DFT results

atomic boron adsorbed on molybdenum (321) with boron preadsorbed at 23.4 atoms/nm², in-plane cell area 1.11 nm² | rev-vdW-DF2 (remark: the layer has a lower arrangement that the search missed) | Bader charge on the adsorbate (net) -0.23 e | adsorption-induced work function change -0.02 eV | highest unscaled harmonic adsorbate frequency ω_max 783 cm^-1
Nb(cyclo[CCHCHCHCH]) adsorbed on Si-terminated NbSi2(10-12) | rev-vdW-DF2 | Bader charge on the adsorbate (net) -0.09 e | ΔΦ_ads at an area of 1.53 nm² per adsorbate -0.54 eV | highest unscaled harmonic adsorbate frequency ω_max 3144 cm^-1
HNMe2 adsorbed on α-cristobalite SiO2(101) with 2.4 OSiMe3 and 2.4 OH per nm², undissociated, 0.61 molecules/nm² | r²SCAN+rVV10 (remark: distant slab atoms move, so it may depend on the cell's size; one of several forms of this termination) | Bader charge on the adsorbate (net, positive for electron loss) 0.08 e | adsorption-induced change in vacuum level, ΔE_vac -0.32 eV
RhOCp adsorbed on Rh(111) | rev-vdW-DF2 | Bader charge on the adsorbate (net) -0.29 e | ΔΦ_ads at an area of 1.01 nm² per adsorbate -1.11 eV | highest unscaled harmonic adsorbate frequency ω_max 3156 cm^-1
ring-C6 adsorbed on Si-terminated MnP-type RhSi(011) (axes b < a < c), ring-C6: a ring of bare carbon atoms | rev-vdW-DF2 | Bader charge on the adsorbate (net) -2.26 e | ΔΦ_ads at an area of 1.58 nm² per adsorbate 0.18 eV | highest unscaled harmonic adsorbate frequency ω_max 1349 cm^-1
EtCOOH adsorbed on Co(0001), with a full layer of H in fcc hollows, coverage 1.19 per nm², intact | r²SCAN+rVV10 | Bader charge on the adsorbate (net, positive for electron loss) -0.02 e | work function change upon adsorption -0.20 eV | adsorbate magnetic moment, Hirshfeld spin analysis, magnitude 0.00 μ_B
EtSH adsorbed on fluorinated monoclinic ZrO2(-111), with 18.0 F per nm², undissociated, 0.75 molecules/nm² | r²SCAN+rVV10 (remark: the surface is metastable, as it has a lower form; a bond of the surface opens) | Bader charge on the adsorbate (net, positive for electron loss) 0.16 e | adsorption-induced change in vacuum level, ΔE_vac -0.59 eV
NEt3 adsorbed on bare Ru(0001), undissociated, 0.99 molecules/nm² | r²SCAN+rVV10 | Bader charge on the adsorbate (net, positive for electron loss) 0.06 e | work function change upon adsorption -1.67 eV
CH3CH(CH)O(ads) on the mixed Si–Ti termination of C54-TiSi2(131) (unit cell edges a < b < c) | rev-vdW-DF2 | Bader charge on the adsorbate (net) -1.64 e | ΔΦ_ads at an area of 1.11 nm² per adsorbate -0.05 eV | highest unscaled harmonic adsorbate frequency ω_max 3027 cm^-1
AlCpCl adsorbed on Al/Rh-terminated RhAl(110) | rev-vdW-DF2 (remark: some starts fell apart, so it may be short-lived) | Bader charge on the adsorbate (net) 0.19 e | ΔΦ_ads at an area of 1.01 nm² per adsorbate -0.28 eV | highest unscaled harmonic adsorbate frequency ω_max 3094 cm^-1
Si-terminated hexagonal MoSi2(10-11) with adsorbed NH2 | rev-vdW-DF2 | Bader charge on the adsorbate (net) -0.68 e | ΔΦ_ads at an area of 1.07 nm² per adsorbate -0.50 eV | highest unscaled harmonic adsorbate frequency ω_max 3429 cm^-1
NO adsorbed on single-layer MoS2 without a substrate, undissociated, 0.72 molecules/nm² | r²SCAN+rVV10 | Bader charge on the adsorbate (net, positive for electron loss) -0.01 e | adsorption-induced change in vacuum level, ΔE_vac -0.04 eV | adsorbate magnetic moment, Hirshfeld spin analysis, magnitude 0.97 μ_B
Hf(NEtMe)4 adsorbed on TiN(111), with a full layer of O in the places of the next N, and H on one O in three, coverage 0.62 per nm², intact | r²SCAN+rVV10 (remark: an idealized termination; at best metastable, as a reacted form is lower in r2SCAN+rVV10) | Bader charge on the adsorbate (net, positive for electron loss) 0.10 e | work function change upon adsorption -0.27 eV
CCCO adsorbed on Cu(111) | rev-vdW-DF2 | Bader charge on the adsorbate (net) -0.46 e | ΔΦ_ads at an area of 0.9 nm² per adsorbate 0.20 eV | highest unscaled harmonic adsorbate frequency ω_max 2201 cm^-1
W(cyclo[CCHCHCHCHCH])(C6H6) on W(110) | rev-vdW-DF2 | Bader charge on the adsorbate (net) -1.99 e | ΔΦ_ads at an area of 1.78 nm² per adsorbate -0.95 eV | highest unscaled harmonic adsorbate frequency ω_max 3071 cm^-1
CH3OH adsorbed on Ir(111) precovered with 11.6 F per nm², 1.03 nm² cell | rev-vdW-DF2 | Bader charge on the adsorbate (net) 0.28 e | adsorption-induced work function change -0.96 eV | highest unscaled harmonic adsorbate frequency ω_max 3049 cm^-1
MgCp2 adsorbed on Si0.5Ge0.5(100)-(2×1), with one H on each dimer atom, undissociated, 0.82 molecules/nm² | r²SCAN+rVV10 (remark: one random arrangement of the alloy) | Bader charge on the adsorbate (net, positive for electron loss) -0.01 e | adsorption-induced change in vacuum level, ΔE_vac -0.14 eV
acetone adsorbed on amorphous HfO2 with 6.7 OH per nm², coverage 0.84 per nm², intact | r²SCAN+rVV10 (remark: one small patch, and a learned potential made the glass; a bond of the surface opens) | Bader charge on the adsorbate (net, positive for electron loss) -0.13 e | adsorption-induced change in vacuum level, ΔE_vac 0.15 eV
adsorbed atomic C on Al-terminated Al3Ta(110) | rev-vdW-DF2 | Bader charge on the adsorbate (net) -2.43 e | ΔΦ_ads at an area of 1.4 nm² per adsorbate 0.07 eV | highest unscaled harmonic adsorbate frequency ω_max 558 cm^-1
SiH3SiH2* on NiSi(010) (Ni/Si termination, cell with b < a < c) | rev-vdW-DF2 (remark: an adsorbate has partly split) | Bader charge on the adsorbate (net) 0.20 e | ΔΦ_ads at an area of 1.16 nm² per adsorbate -0.23 eV | highest unscaled harmonic adsorbate frequency ω_max 2140 cm^-1
SiH2Cl2 on GaN(0001) terminated by a 3:1 mix of OH and H2O on the top Ga atoms, undissociated, 0.95 molecules/nm² | r²SCAN+rVV10 (remark: the slab has an unscreened polarization field; the surface is metastable, as it has a lower form; at best metastable, as a reacted form is lower in r2SCAN+rVV10; a bond of the surface opens) | Bader charge on the adsorbate (net, positive for electron loss) 0.08 e | adsorption-induced change in vacuum level, ΔE_vac 1.07 eV
AlEt3 adsorbed on β-Si3N4(0001) with 6.0 NH2 and 6.0 NH per nm², undissociated, 0.67 molecules/nm² | r²SCAN+rVV10 | Bader charge on the adsorbate (net, positive for electron loss) -0.02 e | adsorption-induced change in vacuum level, ΔE_vac 1.04 eV
TMA adsorbed on H-terminated Si(111) with one H per outermost Si atom, undissociated, 0.87 molecules/nm² | r²SCAN+rVV10 | Bader charge on the adsorbate (net, positive for electron loss) 0.00 e | adsorption-induced change in vacuum level, ΔE_vac 0.28 eV
CCCCC adsorbed on the (110) facet of Mo3Si with Si as the terminating layer | rev-vdW-DF2 | Bader charge on the adsorbate (net) -4.15 e | ΔΦ_ads at an area of 1.35 nm² per adsorbate 0.06 eV | highest unscaled harmonic adsorbate frequency ω_max 1566 cm^-1